When MoPt$_2$S$_3$Se$_2$Te [No. 1] is calculated with DFT (LDA) (remark: doubtful: it includes the strain energy of another functional's geometry), the energy of mixing from MoPt2Se5Te and MoPt2S5Te in the Cm structure is -1.489 meV/atom.